First-principles data

We ran r2SCAN+rVV10 on rutile TiO2 with 1 Lu for Ti and 1 Ta for Ti in 16 formula units (lowest arrangement found, stress-free, space group Cm) (remark: not checked against measurements; the rutile cell can't hold a distortion that may lower it) and found that its maximum deviation of oxygen from its ideal crystallographic position is 0.22 Å.